Relaxed structures from a DFT study of the etch step HF(g) → F (on 1 Ta) + H (on 1 C) (HF breaking its H-F bond) on bare TaC(100)

They can include metastable forms and reference structures, such as a clean host or a free molecule. Learned potentials proposed many of the starting structures, and made any amorphous part.

A slab (C52FHTa52), relaxed in r2SCAN+rVV10 with the first 52 atoms held:
106
Lattice="11.3545 0 0 0 11.3545 0 0 0 22.5" pbc="T T F"
C 0 0 6
Ta 2.184 0.437 6
C 4.367 0.873 6
Ta 6.551 1.31 6
C 8.734 1.747 6
Ta 10.918 2.184 6
C 1.747 2.62 6
Ta 3.93 3.057 6
C 6.114 3.494 6
Ta 8.298 3.93 6
C 10.481 4.367 6
Ta 1.31 4.804 6
C 3.494 5.241 6
Ta 5.677 5.677 6
C 7.861 6.114 6
Ta 10.044 6.551 6
C 0.873 6.987 6
Ta 3.057 7.424 6
C 5.241 7.861 6
Ta 7.424 8.298 6
C 9.608 8.734 6
Ta 0.437 9.171 6
C 2.62 9.608 6
Ta 4.804 10.044 6
C 6.987 10.481 6
Ta 9.171 10.918 6
Ta 0 0 8.227
C 2.184 0.437 8.227
Ta 4.367 0.873 8.227
C 6.551 1.31 8.227
Ta 8.734 1.747 8.227
C 10.918 2.184 8.227
Ta 1.747 2.62 8.227
C 3.93 3.057 8.227
Ta 6.114 3.494 8.227
C 8.298 3.93 8.227
Ta 10.481 4.367 8.227
C 1.31 4.804 8.227
Ta 3.494 5.241 8.227
C 5.677 5.677 8.227
Ta 7.861 6.114 8.227
C 10.044 6.551 8.227
Ta 0.873 6.987 8.227
C 3.057 7.424 8.227
Ta 5.241 7.861 8.227
C 7.424 8.298 8.227
Ta 9.608 8.734 8.227
C 0.437 9.171 8.227
Ta 2.62 9.608 8.227
C 4.804 10.044 8.227
Ta 6.987 10.481 8.227
C 9.171 10.918 8.227
Ta 2.185 0.44 10.396
Ta 6.549 1.311 10.397
Ta 10.915 2.182 10.393
Ta 3.931 3.057 10.397
Ta 8.297 3.931 10.395
Ta 1.31 4.802 10.398
Ta 5.672 5.675 10.397
Ta 10.039 6.571 10.418
Ta 3.053 7.423 10.393
Ta 7.443 8.303 10.407
Ta 0.414 9.166 10.407
Ta 4.805 10.045 10.392
Ta 9.175 10.899 10.414
C 0.002 0.001 10.474
C 4.367 0.872 10.474
C 8.734 1.744 10.475
C 1.745 2.621 10.475
C 6.115 3.493 10.474
C 10.478 4.371 10.481
C 3.491 5.241 10.473
C 7.857 6.114 10.475
C 0.872 6.987 10.475
C 5.243 7.862 10.475
C 9.606 8.735 10.453
C 2.615 9.607 10.475
C 6.986 10.482 10.474
Ta 0.006 0.008 12.543
Ta 4.363 0.872 12.542
Ta 8.733 1.74 12.543
Ta 1.749 2.621 12.542
Ta 6.112 3.487 12.542
Ta 10.48 4.353 12.547
Ta 3.498 5.238 12.541
Ta 7.844 6.107 12.54
Ta 0.887 6.984 12.539
Ta 5.236 7.863 12.541
Ta 2.62 9.608 12.541
Ta 6.977 10.485 12.543
Ta 9.6 8.766 12.573
C 2.183 0.436 12.72
C 6.549 1.311 12.72
C 10.917 2.185 12.725
C 3.929 3.057 12.722
C 8.294 3.928 12.716
C 1.311 4.802 12.716
C 5.676 5.677 12.722
C 3.055 7.423 12.722
C 7.415 8.297 12.702
C 0.443 9.173 12.703
C 4.803 10.044 12.721
C 9.169 10.92 12.733
C 10.045 6.54 12.757
H 9.887 7.328 14.473
F 9.718 8.18 14.914
